ScAu4 in I4/m, at the r2SCAN equilibrium geometry | LAK + Boltzmann transport with a constant mean free path (remark: the same calculation in r2SCAN missed its lab check; a component's sign depends on the scattering that is assumed) | weak-field ordinary Hall coefficient at 295 K with the magnetic field along the a axis 4.03 ×10⁻¹⁰ m³/C | weak-field ordinary Hall constant at 295 K for a c-axis field (positive if hole-like) 0.307 ×10⁻¹⁰ m³/C | ordinary ⟨RH⟩ (295 K, B → 0, orientation average) 2.79 ×10⁻¹⁰ m³/C
B2 TiRu in Pm-3m, at the r2SCAN equilibrium geometry | LAK + Boltzmann transport with a constant relaxation time (remark: the same calculation in r2SCAN missed its lab check on Hall coefficients for a constant mean free path) | low-field ordinary Hall constant at 295 K (positive if hole-like) 5.19 ×10⁻¹⁰ m³/C
ScNi2In in Fm-3m, at the r2SCAN equilibrium geometry | HSE06 + Boltzmann transport with a constant mean free path (remark: the same calculation in r2SCAN missed its lab check) | low-field ordinary Hall constant at 295 K (positive if hole-like) 0.881 ×10⁻¹⁰ m³/C
CaIn2 in P6_3/mmc, at the r2SCAN equilibrium geometry | PBEsol + Boltzmann transport with a constant mean free path (remark: the same calculation in r2SCAN missed its lab check; the mean Hall coefficient's sign depends on the scattering that is assumed; so anisotropic that a polycrystal's value can lie far from the mean) | weak-field ordinary Hall coefficient at 295 K with the magnetic field along the a axis -7.45 ×10⁻¹⁰ m³/C | weak-field ordinary Hall constant at 295 K for a c-axis field (positive if hole-like) -14.6 ×10⁻¹⁰ m³/C | ordinary ⟨RH⟩ (295 K, B → 0, orientation average) -9.85 ×10⁻¹⁰ m³/C
BaCu in P6_3/mmc, at the r2SCAN equilibrium geometry | PBEsol + Boltzmann transport with a constant relaxation time (remark: the same calculation in r2SCAN missed its lab check on Hall coefficients for a constant mean free path; without dispersion, so weakly bound layers or chains may lie too far apart; a component's sign depends on the scattering that is assumed) | weak-field ordinary Hall coefficient at 295 K with the magnetic field along the a axis -1.39 ×10⁻¹⁰ m³/C | weak-field ordinary Hall constant at 295 K for a c-axis field (positive if hole-like) -3.17 ×10⁻¹⁰ m³/C | ordinary ⟨RH⟩ (295 K, B → 0, orientation average) -1.98 ×10⁻¹⁰ m³/C
ScNiSi3 in Cmmm, r2SCAN structure, axes c < a < b | HSE06 + Boltzmann transport with a constant relaxation time (remark: the same calculation in r2SCAN missed its lab check on Hall coefficients for a constant mean free path; a component's sign depends on the scattering that is assumed; so anisotropic that a polycrystal's value can lie far from the mean) | weak-field ordinary Hall coefficient at 295 K with the magnetic field along the a axis 0.285 ×10⁻¹⁰ m³/C | ordinary low-field Hall coefficient RH for B ∥ b at 295 K (negative for electrons) 2.29 ×10⁻¹⁰ m³/C | weak-field ordinary Hall constant at 295 K for a c-axis field (positive if hole-like) 0.909 ×10⁻¹⁰ m³/C | ordinary ⟨RH⟩ (295 K, B → 0, orientation average) 1.16 ×10⁻¹⁰ m³/C
Mg2Hg in Pnma, structure optimized with r2SCAN, axes chosen so that c > a > b | LAK + Boltzmann transport with a constant relaxation time (remark: the same calculation in r2SCAN missed its lab check on Hall coefficients for a constant mean free path; the mean Hall coefficient's sign depends on the scattering that is assumed) | weak-field ordinary Hall coefficient at 295 K with the magnetic field along the a axis 2.10 ×10⁻¹⁰ m³/C | ordinary low-field Hall coefficient RH for B ∥ b at 295 K (negative for electrons) 0.216 ×10⁻¹⁰ m³/C | weak-field ordinary Hall constant at 295 K for a c-axis field (positive if hole-like) 2.34 ×10⁻¹⁰ m³/C | ordinary ⟨RH⟩ (295 K, B → 0, orientation average) 1.55 ×10⁻¹⁰ m³/C
LaNiGa in P2_1/c, r²SCAN geometry, a < b < c setting | r2SCAN + SOC + Boltzmann transport with a constant mean free path (remark: the same calculation in r2SCAN missed its lab check) | ordinary ⟨RH⟩ (295 K, B → 0, orientation average) 0.082 ×10⁻¹⁰ m³/C
Sc5Pd4Si6 in Immm, r²SCAN geometry, a < b < c setting | HSE06 + Boltzmann transport with a constant relaxation time (remark: the same calculation in r2SCAN missed its lab check on Hall coefficients for a constant mean free path; so anisotropic that a polycrystal's value can lie far from the mean) | weak-field ordinary Hall coefficient at 295 K with the magnetic field along the a axis -6.97 ×10⁻¹⁰ m³/C | ordinary low-field Hall coefficient RH for B ∥ b at 295 K (negative for electrons) 16.7 ×10⁻¹⁰ m³/C | weak-field ordinary Hall constant at 295 K for a c-axis field (positive if hole-like) 18.1 ×10⁻¹⁰ m³/C | ordinary ⟨RH⟩ (295 K, B → 0, orientation average) 9.26 ×10⁻¹⁰ m³/C
La3Pd4Ge4 in Immm, r²SCAN geometry, a < b < c setting | PBEsol + Boltzmann transport with a constant relaxation time (remark: the same calculation in r2SCAN missed its lab check on Hall coefficients for a constant mean free path; so anisotropic that a polycrystal's value can lie far from the mean) | weak-field ordinary Hall coefficient at 295 K with the magnetic field along the a axis 3.55 ×10⁻¹⁰ m³/C | ordinary low-field Hall coefficient RH for B ∥ b at 295 K (negative for electrons) 2.44 ×10⁻¹⁰ m³/C | weak-field ordinary Hall constant at 295 K for a c-axis field (positive if hole-like) -1.88 ×10⁻¹⁰ m³/C | ordinary ⟨RH⟩ (295 K, B → 0, orientation average) 1.37 ×10⁻¹⁰ m³/C
parkerite-type Rh3Bi2S2, r²SCAN geometry, cell setting with c < b < a | PBEsol + Boltzmann transport with a constant mean free path (remark: the same calculation in r2SCAN missed its lab check; a component's sign depends on the scattering that is assumed; so anisotropic that a polycrystal's value can lie far from the mean) | ordinary ⟨RH⟩ (295 K, B → 0, orientation average) -3.45 ×10⁻¹⁰ m³/C
AuCu3-type YPt3, at the r2SCAN equilibrium geometry | LAK + Boltzmann transport with a constant relaxation time (remark: the same calculation in r2SCAN missed its lab check on Hall coefficients for a constant mean free path) | low-field ordinary Hall constant at 295 K (positive if hole-like) 2.12 ×10⁻¹⁰ m³/C